ZnTaTiC (#160) by DFT (PBEsol) → calculated band gap 0.00 eV
K2CrOF5 (C2/c) by HSE03 → calculated widest gap near the Fermi level 3.644 eV, calculated gap between filled and empty levels 3.644 eV, largest spin moment on one atom 1.035 μB
MnCo4Ni4 (I4/mmm) by PET-OMat-S (machine-learned potential) → bulk modulus 164 GPa
CoSn, (10-10) film, about 10 Å thick, with Pb for the outermost Sn by DFT (PBEsol) → mean distance to the nearest neighbour 2.496 Å, height between the outermost atoms 8.736 Å, distance from a replaced site to the nearest atom of the rest of the film 2.566 Å
niobium mononitride (#189), Nb-site Mo (Mo_Nb) (3-fold site), 1 in every 18 substituted by hybrid DFT (HSE06) → substitution energy 1.88 eV
Cu6PdNiRu2Co4 (#38) by r2SCAN+rVV10 → density of states within about 0.4 eV of the Fermi level 0.797 states/eV per atom, spin polarisation near the Fermi level -30.48 %, largest spin moment on one atom 2.084 μB
GaSe2 (#2), 2D form, 4 ML by rVV10 → cleavage energy 0.40 J/m2
Ag3Ba2Se2S2 (100) (#139), 9.5 Å thick by DFT (r2SCAN) → surface energy 0.43 J/m2
In2Ga3Sb5 (I-4m2), (100) surface, 4.4 Å film by PBEsol+D3 (remark: doubtful: it includes the strain energy of another functional's geometry) → surface energy 0.57 J/m2
VIrCuGa, (110) film, about 10 Å thick, with Mn for the outermost Cu by DFT (PBEsol) (remark: doubtful) → work function 4.76 eV
Pt2Te (0001) (#194), 8.7 Å thick by rVV10 → work function 5.30 eV
Al3Ag3Co2 (#8) by DFT (PBEsol) → lowest optical phonon at the zone centre (negative if imaginary) 34.08 cm⁻¹
VO2 (I4/m), (100) surface, 10.0 Å film by DFT (LDA) → net moment 0.33 μB/atom
AuBaO2 (#194) by DFT (r2SCAN) (remark: doubtful: a missing or small moment may come from starting with too little spin, or none) → density of states within about 0.2 eV of the Fermi level 1.608 states/eV per atom
PtSn2Nb2S10 (Cm), sheet, 1 layer by r2SCAN+rVV10 → energy of formation -0.72 eV/atom
Cr2CuC (Pmmn) by PET-OMat-S (machine-learned potential) → shear modulus (Hill average) 51.30 GPa, Young's modulus (Hill average) 137.5 GPa, highest zone-centre vibration of the computed cell 688.9 cm⁻¹, Poisson's ratio (Hill average) 0.340, longitudinal speed of sound in a polycrystal 5.544 km/s, transverse speed of sound in a polycrystal 2.727 km/s
Al5S8 (#216), S-site P (P_S) (3-fold site), 1 in every 32 substituted by DFT (r2SCAN) → density of states within about 0.4 eV of the Fermi level 0.231 states/eV per atom
Nb6Si3S3Te2Se (#157) by rev-vdW-DF2 → energy of formation -0.60 eV/atom
hexagonal niobium diboride by EV93 → density of states within about 0.4 eV of the Fermi level 0.347 states/eV per atom
dicalcium nitride hydride (#166) by hybrid DFT (HSE06) → calculated smallest direct gap 2.986 eV
La4Ca3, (101) slab, slab thickness ca. 11 Å, Miller indices {771} in the underlying cubic lattice, Sr substitution at the outermost Ca positions by DFT (PBEsol) → work function 2.81 eV
Ni5Co (#187) by DFT (PBEsol) → density of states within about 0.2 eV of the Fermi level 1.557 states/eV per atom, spin polarisation near the Fermi level -79.05 %, shear modulus (Hill average) 96.17 GPa, Young's modulus (Hill average) 253.6 GPa, elastic constant C11 391.7 GPa, elastic constant C12 174.9 GPa
Zn3Mg5O8 (#156), neutral O monovacancy (V_O) (site 1 of 8), 48-atom supercell by MS2 → calculated widest gap near the Fermi level 1.563 eV, calculated gap between filled and empty levels 1.563 eV
Al5Co2Rh2Ru (#8) by DFT (r2SCAN) → lattice constant a 12.39 Å, lattice constant b 4.129 Å, lattice constant c 5.065 Å
Pb3Zr5Sb (#193), Pb-site Al (Al_Pb), 1 in every 12 substituted by DFT (r2SCAN) → lattice constant a 8.883 Å, lattice constant c 6.045 Å, mean distance from the doped site to its 9 nearest neighbours 3.036 Å, change in volume per atom -0.684 %
W9VNbTa (#44) by optB88-vdW (remark: doubtful: it includes the strain energy of another functional's geometry) → energy of mixing from NbV2W9 and Ta2NbW9 in the Immm structure 3.170 meV/atom
PdRhAs (#189) by MACE-MPA-0 (machine-learned potential) → energy of formation -0.42 eV/atom
Ca2PtAu (Fm-3m), neutral Pt vacancy, 32-atom cell by hybrid DFT (HSE06) → density of states within about 0.4 eV of the Fermi level 0.407 states/eV per atom
Ag5PtNi3 (#44) by SevenNet-l3i5 (machine-learned potential) → energy of formation 0.17 eV/atom
AlCuCe (10-10) (#189), 5.9 Å thick by PBEsol+SOC → surface energy 1.46 J/m2
Mo11W (#71), neutral Mo monovacancy (V_Mo) (site 3 of 5), 24-atom supercell by DFT (LDA) → density of states within about 0.4 eV of the Fermi level 0.703 states/eV per atom
BaCu2InS4 (I-42m) by N12 → energy of formation -0.69 eV/atom